Calculated properties

TiSn2O4 (P42/mbc), (110) slab, Sn-terminated, with O beneath, from the bulk band edges by r2SCAN → EA 3.5 eV
Ba3Bi2Se6 (C2/m), (001) slab, terminated by a half-occupied layer of Se, with Bi beneath, from the bulk band edges by HSE06 → EA 4.3 eV
CaYCuS3 (Cmcm), (010) slab, Ca-terminated, with 2 S beneath, from the bulk band edges by HSE06 → EA 1.8 eV
cristobalite-type BPO4 (I-4), (112) surface, ending in half a plane of O over BP, from the bulk band edges by HSE06 → EA 2.8 eV
Mn3Fe4V6O24 (P-1), (001) slab, terminated by a half-occupied layer of O, with Fe beneath, from the bulk band edges by r2SCAN+U → EA 5.0 eV
Gd3Y13O24 (C2), (110) slab, O-terminated, with YO beneath, from the bulk band edges by HSE06 → EA 0.4 eV
Ce2N2Se (P-3m1), (0001) slab, terminated by a half-occupied layer of Se, with Ce beneath, from the bulk band edges by HSE06 → EA 4.9 eV
YSc5N6 (C2/m), (10-1) slab, YSc5N6-terminated, with YSc5N6 beneath, from the bulk band edges by r2SCAN → EA 3.2 eV